Simulation summary

Formula & Symmetry & Case & Functional & Calculated minimum direct band gap [eV] \\
\hline
trigonal Al5 As3 In1 P3 & P3m1, no. 156 & at 1.5 GPa & r2SCAN50 & 4.608 \\